DFT results

[DFT (PBEsol)] In4C3N (Pm-3m): density = 7.952 g/cm³, mean distance to the nearest neighbour = 2.369 Å, lattice constant a = 4.738 Å, mean distance from the In site to its 6 nearest neighbours = 2.369 Å